DFT results

## Mg2Ir5AlB2 (001) surface [P4/mbm], slab: large
r2SCAN results
adsorption energy of CO calculated with the r²SCAN functional: -2.68 eV

## Ti5Pd [Cmmm]
r2SCAN results
bulk elastic modulus: 125 GPa

## ordered Cd0.8Zn0.2Te [R3m]
G0W0@r²SCAN (with r²SCAN's spin-orbit coupling added) results
calculated lowest direct G₀W₀ quasiparticle gap including SOC: 1.52 eV
calculated ΔEg (direct minus fundamental, SOC-corrected G0W0): 0.00 eV

## V12CuGe3 [Pmmm]
r2SCAN results
formation energy from the elements: -0.3 eV atom⁻¹

## AgAl3P2Te2 [P-4m2]
G0W0@r²SCAN results
calculated Eg^QP (G₀W₀): 1.58 eV

## Hg24Zn7TcSe32 [I-42m]
r²SCAN+rVV10 results
magnetic moment: 0.0 μB per atom

## RhZn8Si7Sb16 [I-4]
PBEsol results
formation energy from the elements: 0.1 eV atom⁻¹

## alpha-hafnium
r2SCAN results
elongation of the equilibrium crystal habit: 1.02
Wulff shape flatness: 1
percentage of total facet area from the dominant form in the equilibrium morphology: 44 %
average surface energy of the equilibrium crystal shape: 2.009 J/m²
5 nm particle formation energy: 0.346 eV atom⁻¹
sphericity of the Wulff shape: 0.97

## Ca2BiCrO6 [Cmc2_1], bands: r2scan
r2SCAN results
bandwidth W of the frontier d states: 0.21 eV
t_max (frontier d bands): 0.026 eV
spread of the on-site energies of the frontier d orbitals: 0.06 eV

## Tl2PbW2O8 [R-3m]
r²SCAN+rVV10, without spin-orbit coupling, averaged at 300 K, over all directions results
direction-averaged hole mass: 2.20 m_e

## PdCd3 (213) surface [I4/mmm]
r2SCAN results
specific surface energy: 0.8 J/m²

## Ba2IrO4 [I4/mmm]
r2SCAN results
bulk elastic modulus: 125 GPa

## CuGaSnS4 [Imma]
HSE06+D3 results
volume: 19 A^3/atom

## Na5YO4 [Immm]
r2SCAN results
calculated bandgap energy: 2.6 eV

## LaRh3 (10-11) surface [P6_3/mmc]
r2SCAN results
specific surface energy: 1.7 J/m²

## ordered Hg0.75Cd0.25Te [P-43m], Na in an interstitial position
r²SCAN+rVV10 results
remark: sensitive to the k-mesh
binding energy of a single interstitial Na atom: 0.67 eV
voltage for inserting one sodium atom: 0.67 V